[PBE+D3(BJ)] Hg1 Na2 O2 (I4/mmm, #139), point defect Na_Hg⁰, vs. pure elements, 25 atoms/cell (remark: doubtful: it includes the strain energy of another functional's geometry): formation energy = 0.77 eV
[rev-vdW-DF2] A15 Cr₃Ir, point defect Ru_Ir, 25% Ru-doped: density of states within about 0.4 eV of the Fermi level = 1.377 states/eV per atom
[DFT-PBEsol] Hf1 N2 W1 (112̄0) surface (P6̄m2, #187), 5.9 Å slab (remark: doubtful: it includes the strain energy of another functional's geometry): surface energy = 2.03 J/m2
[DFT-PBEsol] In (I4/mmm), (001) surface, 15.7 Å film: surface energy = 0.51 J/m2 [experimental value: In (I4/mmm): mean surface energy = 0.674 J/m² (high temperature, near melting point)]
[PBE+D3(BJ)] S1 Se3 Sn1 Ti1 (P3m1, #156), point defect Hᵢ⁰, 24 atoms per supercell: largest shift of a host atom = 0.158 Å
[PBE+D3(BJ)] tolbachite (CuCl2) (C2/m), sheet, 3 layers: magnetic moment = 0.33 μB/atom
[PET-OMat-S+D3(BJ) (machine-learned potential)] ordered In₀.₅Ga₀.₅Se (P3̄m1, #164): elastic constant C44 = 8.62 GPa, Poisson's ratio (Hill average) = 0.277
[DFT-r2SCAN] Ag1 Al3 (112̄0) surface (P6̄m2, #187), 7.2 Å slab: surface energy = 0.98 J/m2
[DFT (LDA)] Mo1 Se2 Ta1 Te2 (P3m1, #156), point defect V_Se⁰ (next to 3 Mo), 24 atoms per supercell: density of states within about 0.4 eV of the Fermi level = 0.555 states/eV per atom
[DFT-PBEsol] Si4Sn3Ge (P-43m), Sb substituting for Sn, 8.33% Sb: density of states within about 0.4 eV of the Fermi level = 0.236 states/eV per atom
[DFT-PBE] A15 Nb₃Pb (Pm3̄n, #223), point defect Pb_Nb⁰, supercell of 32 atoms, under lead-rich conditions: formation energy = 1.29 eV
[PET-OMat-S (machine-learned potential)] Al2NP (P3m1): bulk modulus = 113 GPa